First-principles data

formula  space group  system  theory  remark  result
CuAu-type NiPt  -  dilute Ti impurity  DFT-r2SCAN  it replaces Ni; with a chemical potential of -0.16 eV for the replaced atom  enthalpy of solution from the pure element -2.97 eV
cubic GaAl$_3$As$_4$  P-43m  Al-on-Ga antisite, optimal growth conditions for forming the defect  r2SCAN with HSE06 band edges  -  defect formation energy E^f for a mid-gap Fermi level -0.01 eV
Si2N2O  Cmc21  Al on Si's site next to a vacancy of O  PBE0  at or just beyond a band edge in HSE06  charge-state transition level (1-/2-) referenced to the VBM 7.15 eV; charge-state transition level (1-/2-) under the CBM 0.21 eV
tetragonal Ag$_2$InBSe$_4$  I-4  vacant Se site  DFT-HSE06  further charges may be stable  charge-state transition level (2+/0) referenced to the VBM 0.48 eV; charge-state transition level (2+/0) under the CBM 1.03 eV
Mg3(BO3)2  Pnnm  F on O's site, site 8h at 0.2 0.7 0.36  r2SCAN with HSE06 band edges  -  charge-state transition level (1+/1-) referenced to the VBM 4.95 eV; charge-state transition level (1+/1-) under the CBM 2.31 eV
InP  -  interstitial La diffusion, +3 charge state  RPA+ on HSE06's orbitals  -  3D migration barrier 0.89 eV
rhombohedral LaAlO$_3$  -  F-N pair ($\mathrm{F_{O}}$–$\mathrm{N_{O}}$)  DFT-HSE06  the host may rearrange around F_O–N_O(+3); the host may rearrange around N_O(+2)  complex binding energy ($\mathrm{F_{O}}^{1+}$ + $\mathrm{N_{O}}^{2+}$ ⇌ ($\mathrm{F_{O}}$–$\mathrm{N_{O}}$)$^{3+}$, positive means attraction) -0.16 eV
MgTi5O10  P21/m  -  DFT-r2SCAN  -  J$_s$ 0.13 T; electron spin polarisation at ε$_F$ 100 %
tetragonal V$_5$Ge$_3$  I4/mcm  dilute Te impurity  DFT-r2SCAN  it replaces Ge  solution energy at the solubility limit 1.54 eV; ΔV 7.4 Å³ per solute atom
tetragonal AgIn$_3$P$_2$Se$_2$  P-4m2  vacant In site, 1d position, fractional coordinates 0, 0, 0.5  r2SCAN+rVV10 with HSE06 band edges  -  unpaired-spin count for q = +1 0.00; unpaired-spin count for q = 0 1; unpaired-spin count for q = -1 0.00; unpaired-spin count for q = -3 0.00
Sc2Mo3O12  Pbcn  interstitial Sc  r2SCAN with HSE06 band edges  further charges may be stable  unpaired-spin count for q = +3 0.00; unpaired-spin count for q = +2 1; unpaired-spin count for q = +1 0.00; unpaired-spin count for q = 0 3
monoclinic LaP$_2$(110) surface  Cc  top layer a half-occupied layer of P, then P and LaP, from the bulk band edges  DFT-HSE06  -  EA 3.54 eV
CuIn$_{0.625}$Ga$_{0.375}$Se$_2$  I-42d  random solid solution  DFT-HSE06  -  bandgap calculated with spin–orbit coupling (SOC) 0.92 eV; calculated bandgap bowing coefficient b 0.08 eV
Co3Ga2Ge2  Immm  (001) surface, ending in half a plane of Co over Ga  DFT-r2SCAN  -  magnetic moment within the atomic spheres of the uppermost Co atoms 1.21 μB
monoclinic HfO$_2$  -  La-Sr pair ($\mathrm{La_{Hf}}$–$\mathrm{Sr_{Hf}}$)  DFT-HSE06  -  total spin moment for q = -3 0 μB
ZnO  -  interstitial Ru diffusion, +2 charge state  DFT-HSE06  At the highest saddle the closed shell isn't the lowest electronic state; If the spin changes on the way, to 4 unpaired electrons, the barrier in r2SCAN in the smaller cell could be as low as 1.13 eV; If the spin changes on the way, to 2 unpaired electrons, the barrier in r2SCAN could be as low as 1.01 eV; If the spin changes on the way, to 2 unpaired electrons, the barrier in HSE06 could be as low as 1.35 eV  migration barrier within the (0 0 1) plane 1.98 eV